Computed values

At the hybrid DFT (HSE06) level, As on Si's site next to Cl on C's site in 4H-SiC (space group P63mc) (in its lowest form at each charge) (remark: not checked against measurements) shows a formation energy change ΔE_form of the defect in charge state 0 for a -1.5% hydrostatic change in cell volume of 365 meV, a formation energy change ΔE_form of the defect in charge state 0 for a +1.5% hydrostatic change in cell volume of -360 meV, a formation energy at -2% (001) biaxial strain relative to the unstrained crystal, q = 0 of 805 meV, a formation energy at +2% (001) biaxial strain relative to the unstrained crystal, q = 0 of -880 meV, an E_form(ε = -1%) − E_form(ε = 0), uniaxial σ ∥ [100], q = 0, lowest-energy orientation of 128 meV and an E_form(ε = +1%) − E_form(ε = 0), uniaxial σ ∥ [100], q = 0, lowest-energy orientation of -193 meV.
According to hybrid DFT (HSE06), Ba on Zr's site in monoclinic ZrO2 (space group P21/c) has a Ba off-site displacement, q = +2 of 0.69 angstrom.
According to rev-vdW-DF2, CO adsorbed on Si-terminated HfSi(210) (axes b < c < a) has a ΔZPE_ads of 0.06 eV, a net adsorbate charge (Bader partitioning of the electron density) of -0.93 e, a work function shift on adsorption at 1 adsorbate per 1.07 nm² of 0.29 eV and a largest harmonic frequency of the adsorbed species of 1527 cm^-1.
At the rev-vdW-DF2 level, the band of the symmetric Ru-C stretch of CH2 bonded to C and Ru (one mode per cell) at the reacting site after the step Ru(dmbd)(CO)3 → Ru(dmbd)(CO)2* + CO* (dmbd = 2,3-dimethylbutadiene) on pristine Mo(110) slab (cell area 1.1 nm²) (remark: such values missed their lab check in r2SCAN+rVV10; the product may have lower forms) shows a harmonic frequency ω of 377 cm^-1.
At the DFT (r2SCAN) level, diffusion of the pair of substitutional S and a vacancy on Al sites in bulk Al3Sc (remark: this method missed its lab check) shows a migration energy barrier of 1.40 eV.
According to HSE06 on r2SCAN geometries, an O atom (bonded to 2 In and 2 Zn at 1.98 to 2.27 Å) in a-In-Zn-O (cation ratio In:Zn = 1:1) (pristine structure from quench run 5) (remark: such values missed their lab check; a learned potential made the glass) has a ¹⁷O NMR quadrupolar coupling parameter C_Q of -2.26 MHz.
According to a mean-field microkinetic model on optB88-vdW//rev-vdW-DF2 (worse than guessing on published processes), thermal (non-plasma) ABC-type ALD of Ni onto Ni(111) with sequential Ni(iPr-dad)2, NH₃ and H₂ exposures in that order (doses: 10 Pa for 2 s then 100 Pa for 10 s then 100 Pa for 10 s, with 5 s purges, iPr-dad: 1,4-diisopropyl-1,4-diazabutadiene) (remark: this model missed its lab check; the model has no sink for the precursor's carbon, so any that stays limits growth) has an ALD window start temperature (temperature scan 50 to 400 °C) of 275 °C.
At the RPBE//rev-vdW-DF2 level, SiH(CH₃)₃ adsorbed on Ru(0001) precovered with 3.1 Me-amd per nm² (1.59 nm² cell, Me-amd: N,N'-dimethylacetamidinate) (remark: the same calculation in rev-vdW-DF2 missed its lab check on clean surfaces) shows an adsorption energy E_ads (negative = bound) of 0.25 eV.